Calculated properties

compound	system	functional	remark	result
bare Ge(100) slab with p(2×2) dimer buckling	I atom (bonded to Hf, and to Ge of the surface; I-Hf 2.86 Å, I-surface Ge 2.92 Å; one of 2 alike) of intact adsorbed HfI4, coverage 0.78 per nm²	PBEsol ΔSCF on r²SCAN+rVV10 geometries	its lab check passed, but had no case like this	EB(I 3d5/2) (adsorbate-free surface E_vac = 0, calibrated to one experimental line) 624.70 eV
amorphous HfO2 with 6.7 OH per nm²	I atom (bonded to Ti, and to Hf of the surface) of intact adsorbed TiI4, coverage 0.84 per nm²	PBEsol ΔSCF on r²SCAN+rVV10 geometries	its lab check passed, but had no case like this; one small patch, and a learned potential made the glass	EB(I 3d5/2) (adsorbate-free surface E_vac = 0, calibrated to one experimental line) 623.48 eV
hydroxylated wurtzite ZnO(0001), with 5.6 bridging OH per nm²	I atom (in I3Sn; bonded to Sn, and to Zn of the surface; one of 2 alike) of the adsorbed product of the step O-H* + SnI4 → O-SnI3* + HI, coverage 0.92 per nm²	HSE06 ΔSCF on r²SCAN+rVV10 geometries	its lab check passed, but had no case like this; the slab has an unscreened polarization field; the slab's own field lowers the top's lines by roughly 0.2 eV against the substrate's; the product may have lower forms	EB(I 3d5/2) (adsorbate-free surface E_vac = 0, calibrated to one experimental line) 623.00 eV
Ir(111)-(2×2)-O (θ = 1/4, fcc sites)	I atom (bonded to Ti, and to 3 Ir of the surface; one of 2 alike) of intact adsorbed TiI4, coverage 0.98 per nm²	r²SCAN ΔSCF on r²SCAN+rVV10 geometries	its lab check passed, but had no case like this; at best metastable, as a reacted form is lower; a bond of the surface opens	I 3d5/2 core-level binding energy (CLBE, Fermi-level reference, aligned to one measured peak) 619.71 eV
bare (110) face of InP	I atom (in H2ISi; bonded to Si, and to In of the surface) of reacted SiH2I2 (split into H2ISi (on In and P) and I (on In)), coverage 0.68 per nm²	r²SCAN ΔSCF on r²SCAN+rVV10 geometries	its lab check passed, but had no case like this; other products may be lower	EB(I 3d5/2) (adsorbate-free surface E_vac = 0, calibrated to one experimental line) 625.49 eV
hydroxylated anatase TiO2(001) surface (4.7 terminal OH/nm²)	I atom (in H2ISi; bonded to Si; accepting 2 H bonds from O) of reacted SiH2I2 (split into H2ISi (on O) and I (on Ti)), coverage 0.78 per nm²	HSE06 ΔSCF on r²SCAN+rVV10 geometries	its lab check passed, but had no case like this; the real surface's full reconstruction is left out; other products may be lower	EB(I 3d5/2) (adsorbate-free surface E_vac = 0, calibrated to one experimental line) 625.43 eV
uncovered (100) face of Si0.5Ge0.5, reconstructed into asymmetric dimers with primitive (2×2) periodicity	I atom (bonded to Si) of intact adsorbed SiH2I2, coverage 0.82 per nm²	HSE06 ΔSCF on r²SCAN+rVV10 geometries	its lab check passed, but had no case like this; one random arrangement of the alloy; at best metastable, as a reacted form is lower; less sure, as electrons probably drifted into a level that the hole pulls down	EB(I 3d5/2) (adsorbate-free surface E_vac = 0, calibrated to one experimental line) 625.70 eV